Q: What does PBEsol+D3(BJ) give for As2CdCs2Mg (space group P-4m2)?
A: The formation energy is -0.7 eV per atom.